DFT results

Formula & Space group & Case & Method & Remark & Result \\
\hline
Mn3Ni & I4/mmm & (100) surface, 8.7 Å film & r²SCAN & doubtful & net magnetic moment μ 2.04 Bohr magnetons per atom \\
Cu$_{2}$HgGeS$_{3}$Se & Cm, monoclinic & Te substituting for Se (TeSe), 1 in 4 & DFT-LDA & doubtful: it includes the strain energy of another functional's geometry & substitution energy E$_{sub}$ 0.58 eV \\
SrNa$_{2}$SeS & C2/m, monoclinic & - & r²SCAN & - & electron band mass 0.27 m_0 \\
CaBe2Ge2-type SrPd$_{2}$Sb$_{2}$ & - & (100) face, 6.9 Å film & HSEsol & - & vacuum work function 4.12 eV \\
CdHg2SSe2 & Cmc21 & (100) surface, 19.2 Å film & GGA-PBEsol & - & electron affinity χ 5.05 eV \\
Ba2Cu2HfS5 & C2/m & - & HSE & - & calculated E$_{gap}$ 1.08 eV \\
CrTa2NbC4 & R3m & Sn substituting for Nb, 1 in 4 & HSE & - & N(E) within ~0.4 eV of E$_{F}$ 0.219 states/eV per atom; spin polarization near E$_{F}$ -1.82 %; cell spin magnetic moment 10.27 μ_B; maximum atom-resolved spin moment 2.549 μ_B \\
YNbAsO & P4/nmm, tetragonal & (100) face, 5.9 Å film & PBEsol+DMFT & - & maximum PM-phase persistent d-shell moment 0.395 μ_B; maximum equal-time d-shell moment 1.772 μ_B; mass enhancement m*/m 1.211 \\
MgZn$_{7}$O$_{8}$ & Cm, monoclinic & neutral Zn vacancy (VZn) (site 1 of 7), 32-atom cell, from the pure elements & r²SCAN+rVV10 & doubtful: it includes the strain energy of another functional's geometry & defect formation enthalpy ΔH$_{f}$ 6.20 eV \\
Sr$_{2}$Zn$_{4}$InAl$_{3}$ & C222, orthorhombic & Ga substituting for Zn (GaZn) (site 2 of 3), 1 in 12 & GGA-PBEsol & - & N(E) within ~0.4 eV of E$_{F}$ 0.355 states/eV per atom \\
Zr$_{5}$Te$_{4}$ & I4/m, tetragonal & Au substituting for Zr (AuZr) (12-fold site), 1 in 15 & TASK & - & N(E) within ~0.4 eV of E$_{F}$ 0.496 states/eV per atom \\
orthorhombic CuGeO$_{3}$ & Pmma, orthorhombic & Zn substituting for Cu (ZnCu), 1 in 6 & rVV10 & not the ground state & substitution energy E$_{sub}$ -1.75 eV \\